Calculated properties

* MoCo₅ intermetallic [P-62m], (10-10) facet, t_film = 7.5 Å: HSE06 hybrid DFT net moment 1.55 μB per atom
* Mn₂Sc₂CSi₂ [I4/mmm], (100) facet, t_film = 3.8 Å: r2SCAN meta-GGA net moment 1.13 μB per atom
* manganese tetraboride [Pnnm]: TPSS net moment 0.12 μB per atom
* MnSn intermetallic [P6/mmm], (10-11) facet, t_film = 10.6 Å: optB86b-vdW net moment 1.31 μB per atom